First-principles data

- InGaZnO4 (P2/m), Sn on Ga's site next to interstitial H, with its cations ordered, net spin 1 μB at charge +1 and 0 μB at charge 0, in a metastable form at charge +1: HISS (remark: one charge is never the lowest (negative U); the pair isn't bound at some charges; one vibration describes it poorly; such barriers missed their lab check, and real ones can be far lower) classical capture barrier from the configuration-coordinate curves (electron capture at charge +1) 0.01 eV, Marcus capture barrier (electron capture at charge +1) 0.05 eV, classical capture barrier from the configuration-coordinate curves (hole capture at charge 0) 0.05 eV, Marcus capture barrier (hole capture at charge 0) 0.00 eV
- monoclinic HfO2 (P21/c), C on O's site next to interstitial H, on the O site with 3 Hf neighbours at a mean 2.08 Å, net spin 0 μB at charge +3 and 1 μB at charge +2, in a metastable form at charge +3: HSE (remark: it has rearranged away from the named sites; one charge is never the lowest (negative U); the carrier changes its orbital on the way; one vibration describes it poorly; from an extrapolated curve; such barriers missed their lab check, and real ones can be far lower) classical capture barrier from the configuration-coordinate curves (electron capture at charge +3) 0.06 eV, Marcus capture barrier (electron capture at charge +3) 0.01 eV
- monoclinic ZrO2 (P21/c, monoclinic), chromium on the zirconium site (CrZr), net spin moment: 2 μB for charge 0, 3 μB for charge -1: HISS (remark: such barriers missed their lab check, and real ones can be far lower) classical capture barrier from the configuration-coordinate curves (electron capture at charge 0) 1.55 eV, Marcus capture barrier (electron capture at charge 0) 1.90 eV
- ordered Hf0.5Zr0.5O2 (Pc, monoclinic), platinum on the hafnium site (PtHf), N↑ − N↓ equivalent to 1 μB at q = -1 and 0 μB at q = -2, higher-lying local minimum at q = -2: r²SCAN (remark: such barriers missed their lab check, and real ones can be far lower) classical capture barrier from the configuration-coordinate curves (electron capture at charge -1) 0.14 eV, Marcus capture barrier (electron capture at charge -1) 0.12 eV
- β-Si3N4, palladium on the silicon site (PdSi), net spin moment: 3 μB for charge -1, 2 μB for charge -2: r²SCAN (remark: the spin is unsure; from an extrapolated curve; such barriers missed their lab check, and real ones can be far lower) classical capture barrier from the configuration-coordinate curves (electron capture at charge -1) 1.84 eV, classical capture barrier from the configuration-coordinate curves (hole capture at charge -2) 1.03 eV
- diamond cubic Si, lithium–zinc complex (Li_i–Zn_Si), net spin moment: 1 μB for charge 0, 0 μB for charge -1: HISS (remark: the carrier changes its orbital on the way; from an extrapolated curve; such barriers missed their lab check, and real ones can be far lower) classical capture barrier from the configuration-coordinate curves (electron capture at charge 0) 0.73 eV, classical capture barrier from the configuration-coordinate curves (hole capture at charge -1) 0.10 eV
- zinc-blende SiGe (F-43m), Mn on Si's site, an ordered alloy, net spin 4 μB at charge -1 and 5 μB at charge -2: HSE (remark: the carrier changes its orbital on the way; such barriers missed their lab check, and real ones can be far lower) classical capture barrier from the configuration-coordinate curves (electron capture at charge -1) 0.27 eV, Marcus capture barrier (electron capture at charge -1) 0.31 eV, Marcus capture barrier (hole capture at charge -2) 0.99 eV
- 4H-SiC, beryllium on the silicon site (BeSi), h configuration on the Si sublattice, M(q = -1) = 1 μ_B, M(q = -2) = 0 μ_B: DD-r²SCAN (remark: the carrier changes its orbital on the way; such barriers missed their lab check, and real ones can be far lower) classical capture barrier from the configuration-coordinate curves (electron capture at charge -1) 0.71 eV, Marcus capture barrier (electron capture at charge -1) 0.87 eV, Marcus capture barrier (hole capture at charge -2) 0.15 eV
- wurtzite GaN (P63mc, hexagonal), antimony on the nitrogen site (SbN), net spin moment: 1 μB for charge +3, 2 μB for charge +2: r²SCAN (remark: the spin is unsure; a lower electronic state was found; one charge would lose its carrier to a band; from an extrapolated curve; such barriers missed their lab check, and real ones can be far lower) classical capture barrier from the configuration-coordinate curves (electron capture at charge +3) 0.38 eV
- α-quartz SiO2, interstitial carbon (C_i), net spin moment: 0 μB for charge +2, 1 μB for charge +1: HSE (remark: the same atoms are lower as another defect; one charge is never the lowest (negative U); the carrier changes its orbital on the way; one vibration describes it poorly; such barriers missed their lab check, and real ones can be far lower) classical capture barrier from the configuration-coordinate curves (hole capture at charge +1) 0.26 eV, Marcus capture barrier (hole capture at charge +1) 0.00 eV
- C (Fd-3m), Mo on C's site, net spin 0 μB at charge +2 and 1 μB at charge +1: r²SCAN (remark: a lower electronic state was found; one charge would lose its carrier to a band; such barriers missed their lab check, and real ones can be far lower) classical capture barrier from the configuration-coordinate curves (hole capture at charge +1) 0.43 eV, Marcus capture barrier (hole capture at charge +1) 0.38 eV
- cubic In2O3, sulfur on the oxygen site (SO), N↑ − N↓ equivalent to 0 μB at q = +4 and 1 μB at q = +3, higher-lying local minimum at q = +4: DD-r²SCAN (remark: the same atoms are lower as another defect; one charge is never the lowest (negative U); one vibration describes it poorly; from an extrapolated curve; such barriers missed their lab check, and real ones can be far lower) classical capture barrier from the configuration-coordinate curves (electron capture at charge +4) 0.07 eV, Marcus capture barrier (electron capture at charge +4) 0.00 eV